{"formula": "MgNdAsO", "sg": "P4/nmm, no. 129", "xc": "r²SCAN+rVV10", "remark": "4f moments left out", "net magnetic moment μ [μB per atom]": 0.00}